DFT results

Compound & Case & Method & Remark & Result \\
\hline
bare (010) surface of NiSi (space group Pnma, b < a and b < c) & surface Si atom (bonded to 4 Ni and Si, and to N of the adsorbate; level with the adsorbate-free surface's top heavy atom) beside intact adsorbed trisilylamine, coverage 0.89 per nm² & RPBE ΔSCF on r²SCAN+rVV10 geometries & its lab check passed, but had no case like this; the thin slab distorts; the surface is metastable, as it has a lower form; partly dissociated, with a bond stretched by over 18%; at best metastable, as a reacted form is lower & core-level Si 2p3/2 binding energy (from the Fermi level, calibrated to one measured line) 100.22 eV; core-level Si 2p3/2 binding-energy shift (relative to the substrate's own line) 0.54 eV \\
amorphous Si3N4 with 4.3 F and 4.3 NH per nm² & surface Si atom (bonded to F and 2 N, and to O of the adsorbate; 0.7 Å below the adsorbate-free surface's top heavy atom) beside reacted H2O (split into OH (on Si) and H (on N)), coverage 0.86 per nm² & HSE06 ΔSCF on r²SCAN+rVV10 geometries & its lab check passed, but had no case like this; one small patch, and a learned potential made the glass; the surface is metastable, as it has a lower form; other products may be lower & core-level Si 2p3/2 binding energy (from the vacuum level of the adsorbate-free surface, calibrated to one measured line) 108.33 eV; core-level Si 2p3/2 binding-energy shift (relative to the substrate's own line) 1.24 eV \\